Crystal	Space group	System	Theory	Remark	Result
PtRh₂Fe	P4/mmm	neutral Fe vacancy, cell size N_atoms = 32	LDA (VWN)	-	density of states within about 0.4 eV of the Fermi level 1.129 states/eV per atom; spin polarisation near the Fermi level 9.50 %; net spin moment of the cell 26.43 μB; largest spin moment on one atom 3.093 μB
ZrZn3	P63/mmc	neutral Zn vacancy, 24-atom cell	DFT (PBEsol)	-	density of states within about 0.4 eV of the Fermi level 0.443 states/eV per atom
Cu₃NiCo₄	R-3m	-	r2SCAN meta-GGA	-	density of states within about 0.4 eV of the Fermi level 0.800 states/eV per atom; spin polarisation near the Fermi level -66.12 %; largest spin moment on one atom 1.921 μB
GaCoSc₂	P4/mmm	neutral Sc vacancy, cell size N_atoms = 32	r2SCAN meta-GGA	-	density of states within about 0.4 eV of the Fermi level 0.467 states/eV per atom; spin polarisation near the Fermi level 21.65 %; net spin moment of the cell 6.509 μB; largest spin moment on one atom 1.480 μB
tungsten digermanide	I4/mmm	As atom occupying a Ge lattice site, 1/18 substitution	HSE06 hybrid DFT	-	density of states within about 0.4 eV of the Fermi level 0.173 states/eV per atom
V₅Sb₄	I4/m	-	WC	-	density of states within about 0.4 eV of the Fermi level 0.756 states/eV per atom
Al₄NiRh₂Ir	R-3m	neutral Ni-on-Ir antisite, cell size N_atoms = 32	HSE06 hybrid DFT	-	density of states within about 0.4 eV of the Fermi level 0.392 states/eV per atom
TiMoN2	P-3m1	P substituting for N, 1 in 18	r2SCAN meta-GGA	-	density of states within about 0.4 eV of the Fermi level 0.411 states/eV per atom
Cu₂SrO₃	Cmmm	F atom occupying an O lattice site (3-fold site), doped with 5.56% fluorine	r²SCAN+SOC	-	density of states within about 0.4 eV of the Fermi level 0.307 states/eV per atom
WNi4	I4/m	-	r2SCAN meta-GGA	-	density of states within about 0.4 eV of the Fermi level 0.959 states/eV per atom
W2Mo2NbCrC6	Cm	-	HSE06 hybrid DFT	-	density of states within about 0.4 eV of the Fermi level 0.243 states/eV per atom
PtZn3	Pmmn	Au substituting for Pt, 1 in 8	DFT (PBEsol)	-	density of states within about 0.4 eV of the Fermi level 0.271 states/eV per atom
ZrV2	P63/mmc	-	HSE06 hybrid DFT	doubtful: it relaxed to a cell whose proportions differ from the given one's by over 8%	density of states within about 0.4 eV of the Fermi level 0.914 states/eV per atom
ZrFeP	Pnma	-	HISS	-	density of states within about 0.4 eV of the Fermi level 0.414 states/eV per atom
SnInLa₁₄	P4/mmm	-	vdW-DF2	-	density of states within about 0.4 eV of the Fermi level 1.466 states/eV per atom
AlGa₂ZnBa	I-4m2	neutral Ar at an interstitial site, cell size N_atoms = 25	r²SCAN+D3(BJ)+SOC	-	density of states within about 0.4 eV of the Fermi level 0.255 states/eV per atom